Crystal & Space group & Case & Theory & Remark & Result \\
\hline
Ru(0001), with a quarter layer of O in hcp hollows (2×2) & - & Cl atom (bonded to Mo; one of 2 alike) of intact adsorbed MoOCl4, coverage 0.99 per nm² & PBEsol ΔSCF on r²SCAN+rVV10 geometries & not checked against measurements; at best metastable, as a reacted form is lower & Cl 2p3/2 BE shift (after adding the work function of the surface without adsorbates, reference: Cl attached to Mo in MoOCl$_4$ vapor) -2.88 eV \\
gaseous WF6(NMe3) & - & name: hexafluoro(trimethylamine)tungsten & binary-encounter-Bethe (BEB) theory on Hartree-Fock orbitals with an ωB97M-V threshold & not checked against measurements; Hartree-Fock's electronic state may differ from DFT's & electron-impact ionization rate constant (Maxwellian EEDF, T$_e$ = 2 eV) 7.1e-17 m³/s; electron-impact ionization rate constant (Maxwellian EEDF, T$_e$ = 3 eV) 9.4e-16 m³/s; electron-impact ionization rate constant (Maxwellian EEDF, T$_e$ = 5 eV) 9.8e-15 m³/s; electron-impact ionization rate constant (Maxwellian EEDF, T$_e$ = 10 eV) 7.7e-14 m³/s \\
Σ9 (221)[1-10] symmetric tilt grain boundary in rock-salt TaC & - & - & r²SCAN & - & r$_{max}$ of interstitial sites (site centre to nearest nucleus) 2.10 Å \\
aqueous half-reaction [SnCl4(H2O)2] + 2 e⁻ ⇌ [SnCl4]²⁻ + 2 H2O & - & - & ωB97M-V/SMD//B3LYP-D4 with 12 explicit outer waters plus a DLPNO-CCSD(T) correction found without them & the method's mean absolute error on like measurements is 0.09 V; a species may have a lower form & standard electrode potential relative to the standard hydrogen electrode (SHE) -0.07 V \\
interstitial H in a non-crystalline In-Ga-Zn mixed oxide (In:Ga:Zn = 3:1:2 by moles of metal) & - & 168-atom supercell, sample 2 & r²SCAN & a learned potential made the glass; the activation energy is too high, to judge by measurements & long-range E$_m$ from the lowest-energy site in the +1 charge state 1.62 eV \\
gas-phase reaction MoOCl4 + Si(OH)(OSiH3)3 → MoO(OH)Cl3 + SiCl(OSiH3)3 & - & second reactant: a molecular model of a lone silanol; surface modeled: silica & ωB97X-D3(BJ) & - & molar reaction entropy Δ$_r$S at T = 298 K and p = 1 bar 17.9 J/(mol K); ΔZPVE from reactants to products -1.5 kJ/mol \\
wurtzite Al$_{0.67}$Sc$_{0.33}$N with Ca on 6.25% of the cation sites and compensating vacancies on 2.08% of the N sites & - & 0 GPa, one Al$_{29}$Sc$_{16}$Ca$_3$N$_{47}$ quasirandom supercell, lowest of the unconstrained ferroelectric switching paths found, 48 formula units & HSE06 on r²SCAN+rVV10 geometries & not checked against measurements & polarization reversal barrier 61.3 meV per formula unit \\
single interstitial Ru atom in a-AlN & - & q = 0, cell-to-cell mean & DD-PBE0 on r²SCAN geometries & not checked against measurements; a learned potential made the glass; charge or spin leaves the guest in some cells & migration barrier over 10 Å from the lowest-energy site 3.31 eV \\
B1 MgO & - & P incorporated on the O sublattice ($\mathrm{P_{O}}$), spin state with total moment 1 μB for defect charge +2 and 2 μB for defect charge +1 & HSE06 + one-dimensional multiphonon theory & one charge is never the lowest (negative U); a lower electronic state was found; one vibration describes it poorly; such values missed their lab check badly, and real capture can be far faster & direct non-radiative multiphonon capture cross-section for holes at 300 K, defect initially in charge state +1 4.7e-17 cm²; direct non-radiative multiphonon capture cross-section for holes at 150 K, defect initially in charge state +1 6.6e-18 cm²; direct non-radiative multiphonon capture cross-section for holes at 450 K, defect initially in charge state +1 1.1e-16 cm²; hole trapping coefficient at 300 K via direct multiphonon emission, trap charge state +1 prior to capture 3.6e-10 cm³/s; E$_a$(σ$_p$) near 300 K, q = +1 before capture 0.06 eV \\
a free-standing (101) film of 8 cation layers cut from polar orthorhombic (Pca21) Hf0.5Zr0.5O2 & - & polar axis c, Hf and Zr in alternate planes, with 3 H2O taken up on each face and 1 × (H⁺ taken off on the positive face and H⁺ added on the negative face) per 37 Å² cell & one-shot HSE06 on r²SCAN+rVV10 orbitals and geometries & not checked against measurements & surface energy σ (mean of both faces, relative to the crystal and free H2O at 0 K) -0.04 J/m2; formation energy relative to monoclinic P21/c bulk and gas-phase H$_2$O at 0 K 53.7 meV per cation; energy of the uncleaved crystal above the bulk monoclinic phase (space group P21/c) 66.1 meV per cation; ΔE per cell for H$_2$O uptake by the bare film (ΔE < 0 is favorable) -8.482 eV \\
electron-impact ion-pair formation from gas-phase (SiH$_3$)$_2$O yielding SiH$_3$⁻ and rearranged SiH$_3$O⁺ & - & - & ωB97M-V//ωB97X-D3(BJ) & not checked against measurements & thermochemical reaction threshold ΔE(0 K) 10.16 eV \\
wurtzite ZnO & - & (0001) film at +2% biaxial strain & LDA & not checked against measurements & lattice constant a 3.251 Å; lattice constant c 5.043 Å \\
CH$_3$CH$_2$CH$_2$CH$_2$(ads) → CH$_3$CH$_2$CHCH$_2$(ads) + H(ads) on the Mo(110) surface & - & - & optB88-vdW//rev-vdW-DF2 & the same calculation in rev-vdW-DF2 missed its lab check & forward barrier E$_a$,fwd, referenced to the adsorbed reactant 0.29 eV \\
CH$_3$CH$_2$CH$_2$C(ads) → CH$_3$CH$_2$CHC(ads) + H(ads) on Si-terminated NbSi$_2$(10$\bar{1}$2) & - & - & harmonic transition-state theory on RPBE//rev-vdW-DF2 & - & log10 of the forward rate constant in s⁻¹ at 200 °C 2.4; log10 of the forward rate constant in s⁻¹ at 300 °C 4.2; log10 of the forward rate constant in s⁻¹ at 400 °C 5.4; base-10 logarithm of the per-site reverse rate constant in s⁻¹ at 300 °C and unit coverages 5.4 \\
P42/nmc tetragonal ZrO$_2$, Nd on 6.25% of cation sites, compensating O vacancies on 1.56% of O sites & - & Zr$_{30}$Nd$_2$O$_{63}$ SQS supercell, one configuration, matched to the polar phase's (111) plane at 0% biaxial strain, own lowest-energy orientation & r²SCAN & not checked against measurements; the tetragonal cell is distorted, and is tetragonal only on average & direction-averaged optical permittivity 5.01 \\
CH3C(O)CHCCHC(ads) on Ir(111) & - & - & rev-vdW-DF2 & - & nearest surface Ir distance from adsorbate C 1.98 Å; nearest surface Ir distance from adsorbate O 2.11 Å; longest intra-adsorbate C-C bond length 1.50 Å; C–O bond length in the adsorbate 1.26 Å \\
gas-phase dissociation W(OMe)4 → W(OMe)3 + OCH3 & - & - & r²SCAN-D4//ωB97X-D3(BJ) & not checked against measurements & bond dissociation energy (BDE) at 0 K 4.14 eV \\
layered h-AlN (constrained flat) doped with 8.33 cat.% Zn and with O on 8.33% of the anion sites & - & fully relaxed, single Al$_{44}$Zn$_4$N$_{44}$O$_4$ SQS & r²SCAN+rVV10 & not checked against measurements & energy referenced to the wurtzite polymorph 224.5 meV per formula unit \\
the gas-phase reaction Ta(N(CH3)2)5 → Ta(CH3NCH2)(N(CH3)2)3 + HN(CH3)2 & - & - & ωB97M(2)//PBE0-D3(BJ) & not checked against measurements & reaction enthalpy Δ$_r$H at T = 298 K 104.4 kJ/mol \\
H-covered 2×2 GaP(001) surface & - & reaction SiH4(g) + H* → SiH3* + H2(g) (exchange with a surface group; the molecule's H atom bonds to the surface group's H atom, and the rest of the molecule stays on the surface) at a surface P atom, a single H on every dimer, surface cell of 1.18 nm² & r²SCAN+rVV10 & not checked against measurements & E$_a$ (relative to the adsorbed state) 1.40 eV; TS energy vs. separated reactants 1.15 eV; reverse activation energy from the adsorbed products 0.79 eV; ΔE‡_overall, largest rise from any state to a subsequent one, desorption step included 1.40 eV \\
reaction Al(CH3)(Cp)* → Al(CH3)* + (Cp)* on Al-terminated θ-CuAl2(001) & - & - & harmonic transition-state theory on optB88-vdW//rev-vdW-DF2 & the same calculation in rev-vdW-DF2 missed its lab check on barriers; a bond is so stretched that an adsorbate may be little more than its pieces & log10 of the forward rate constant in s⁻¹ at 200 °C 12.3; log10 of the forward rate constant in s⁻¹ at 300 °C 12.3; log10 of the forward rate constant in s⁻¹ at 400 °C 12.3 \\
alpha-quartz SiO2 & P3221 & interstitial B, charge +1 & r²SCAN & such values missed their lab check; the frozen core may make Si's shifts 10 to 20% too large & ΔE$_B$(Si 2p) w.r.t. perfect bulk (initial-state approx., 1 atom, 2.1 Å from defect center) 1.01 eV; ΔE$_B$(Si 2p) w.r.t. perfect bulk (initial-state approx., 1 atom, 2.7 Å from defect center) 0.50 eV; ΔE$_B$(Si 2p) w.r.t. perfect bulk (initial-state approx., 1 atom, 3.4 Å from defect center) 1.73 eV; ΔE$_B$(Si 2p) w.r.t. perfect bulk (initial-state approx., 1 atom, 3.5 Å from defect center) 1.68 eV \\
oxygen vacancy (V_O) close to the interface between amorphous Al$_2$O$_3$ and amorphous In$_3$GaZn$_2$O$_8$ & - & d = 1.4 Å from interface 2 into a-Al$_2$O$_3$, local coordination 3 × Al & TASK & one site in one model; a metastable level in HSE06; includes a wider rearrangement of the stack; not converged with the cell's size; the same calculation in HSE06 missed its lab check & (+1/0) charge transition level above the VBM of amorphous In$_3$GaZn$_2$O$_8$ 1.94 eV \\
the reaction NH2* + O* → NH* + OH* on Si-terminated IrSi(011) (axes b < a < c) & - & - & harmonic transition-state theory on RPBE//rev-vdW-DF2 & a lower minimum lies just before the saddle & log₁₀(k$_1$/s⁻¹), forward step, per site with θ = 1 for each adsorbed reactant, T = 200 °C 10.9; log₁₀(k$_1$/s⁻¹), forward step, per site with θ = 1 for each adsorbed reactant, T = 300 °C 11.0; log₁₀(k$_1$/s⁻¹), forward step, per site with θ = 1 for each adsorbed reactant, T = 400 °C 11.1 \\